DFT results

Compound, Case, Functional, Remark, Result
near-interface Si DB (three Si back bonds) with extra F in SiO2/Si(001), "depth in Si = 0.8 Å, relative to interface 2", hybrid DFT (HSE06), "one site in one model; the site was built around H, so may be tight; a lower structure may be missing; not checked against measurements", "binding energy of F relative to a free F atom (positive if bound), charge state 0 before and after binding 5.54 eV; F binding energy with respect to the isolated atom, Fermi energy at the valence-band edge of Si (positive if binding is favourable) 5.54 eV; energy gained on binding a free fluorine atom when the Fermi level lies at silicon mid-gap 5.54 eV; fluorine binding energy referenced to the free atom for a Fermi level at the silicon conduction band edge (positive when bound) 5.24 eV"
Sn on Ga's site with added F near the interface of amorphous SiO2 on amorphous InGaZnO4 (model 2), 2.5 Å into the amorphous InGaZnO4 from interface 1, hybrid DFT (HSE06), one site in one model; includes a wider rearrangement of the stack; not checked against measurements, "binding energy of F relative to a free F atom (positive if bound), charge state +1 before and after binding -0.82 eV; E_b(F) at E_F = midgap of a-InGaZnO4 (vs. free F atom, E_b > 0 means bound) 2.34 eV; energy gain on capture of a free F atom (positive if bound), Fermi level at the a-InGaZnO4 conduction band minimum 3.65 eV"
V_O with added F near the a-Al2O3/a-InGaZnO4 interface, distance from interface 1 into the amorphous Al2O3: 2.0 Å, DFT (r2SCAN), one site in one model; not checked against measurements, "binding energy of F relative to a free F atom (positive if bound), charge state +1 before and after binding 7.06 eV"
V_O with added F near the a-HfO2/a-In3GaZn2O8 interface, distance from interface 1 into the amorphous In3GaZn2O8: 1.2 Å, HISS, one site in one model; not checked against measurements, "binding energy of F relative to a free F atom (positive if bound), charge state +1 before and after binding 5.79 eV; energy gain on capture of a free F atom (positive if bound), Fermi level at the a-In3GaZn2O8 conduction band minimum 4.79 eV"
regular Si-Si bond with added F near the interface of Si4O5N2 on Si(001), "depth in Si = 1.0 Å, relative to interface 1", HISS, one site in one model; the defect moves or rebonds away from this site; not checked against measurements, "binding energy of F relative to a free F atom (positive if bound), charge state 0 before and after binding 4.00 eV; fluorine binding energy referenced to the free atom for a Fermi level at the silicon conduction band edge (positive when bound) 4.01 eV"
"As dangling bond (backed by one As, one Ga and one In) with added F near the interface of Al2O3 on As-terminated In0.5Ga0.5As(001)", "In0.5Ga0.5As side of interface 2 with Al2O3 (lower In0.5Ga0.5As(001) face, As-terminated), distance 1.3 Å", hybrid DFT (HSE06), "one site in one model; the site was built around H, so may be tight; a lower structure may be missing; a nearby site is lower; a lower state of another sort isn't counted; not checked against measurements", "binding energy of F relative to a free F atom (positive if bound), charge state 0 before and after binding 3.93 eV"
Si dangling bond with three C neighbors and an added F atom near the 4H-SiC(11-20)/SiO2 interface, 0.8 Å into the 4H-SiC from interface 2, DFT (r2SCAN), "one site in one model; the site was built around H, so may be tight; a lower structure may be missing; not checked against measurements", "binding energy of F relative to a free F atom (positive if bound), charge state 0 before and after binding 6.08 eV; F binding energy E_B w.r.t. the free atom in the p-type limit (E_F at the VBM of 4H-SiC, positive means bound) 4.84 eV; binding energy relative to an isolated F atom with the Fermi level at midgap of 4H-SiC (positive = bound) 6.08 eV; binding energy relative to an isolated F atom with the Fermi level at the conduction band minimum of 4H-SiC (positive = bound) 6.05 eV"